First-principles data

According to DFT-r2SCAN, Ca2La2Rh3 in R-3m has a quadrupole coupling size (La) of 22.9 MHz and a highest NQR line (La) of 4.91 MHz.

At the r²SCAN+rVV10 level, monoclinic C16H10ClN3O2Zn in P21/m shows a volume of 9.9 Å³/atom.

According to r²SCAN+U, orthorhombic Pu2ClF6 in Immm has a field gradient Vzz (Cl) of 6.71 ×10²¹ V/m², a field gradient's asymmetry (Cl) of 0.83, a quadrupole coupling size (Cl) of 13.3 MHz and a highest NQR line (Cl) of 7.36 MHz.

At the r²SCAN+rVV10 shifted to the HSE06 gap level, monoclinic Na4PbGe2Se6 in C2 shows a calculated onset above band gap of 0.12 eV, an onset of direct absorption at 10 per μm of 2.94 eV, a direct absorption at 589 nm of 0.00 per μm and an efficiency of an ideal solar cell 0.5 μm thick by direct absorption of 15.3 %.

According to DFT-r2SCAN, NiIr3Sb8 in P2/m has an absorption of a small sphere in water (400 to 700 nm) of 8.6 μm²/μm³ and an absorption of a small sphere in water (700 to 1350 nm) of 5.5 μm²/μm³.

At the DFT-r2SCAN level, orthorhombic Sr2Ga2F10·H2O in Cmce shows a mean Bader charge (Sr) of 1.75 e, a mean Bader charge (Ga) of 2.19 e, a mean Bader charge (O) of -1.26 e, a mean Bader charge (H) of 0.67 e and a mean Bader charge (F) of -0.80 e.

At the DFT-r2SCAN level, tetragonal Sc5Ru4Ge in P4/mmm shows a states at the Fermi level of 0.51 per eV per atom.

At the DFT-HSE06 level, Rb3TlRu2O8 in P-3m1 shows a sizes of the largest moments within atomic spheres (Ru) of 0.82 μB and a sizes of the largest moments within atomic spheres (O) of 0.17 μB.